First-principles data

Formula & Space group & System & Theory & Remark & Largest spin moment on one atom [μB] \\
\hline
orthorhombic HfVTi2O8 & No. 35 & - & DFT (PBEsol) & - & 0.882 \\
monoclinic Mn2NiP2O8 & No. 14 & - & PBE+U & - & 4.640 \\
rhombohedral CdV2B2O7 & No. 167 & - & PBE+U & - & 1.880 \\
CdVCrO4 & Cmcm & - & r2SCAN meta-GGA & - & 3.730 \\
CrNbSe4 & - & 2D slab, biaxially strained in plane by -1.2% & HSE06 hybrid DFT & doubtful: the run may have ended in a false, metastable or unconverged electronic or spin state & 2.979 \\
BeMn2S2Se & P3m1 & - & r2SCAN meta-GGA & not the ground state & 4.434 \\
rhombohedral FeB2N3 & No. 155 & ferromagnetic configuration & DFT-LDA & - & 0.462 \\
monoclinic Na3LuV2O8 & No. 14 & - & PBE+U & - & 0.000 \\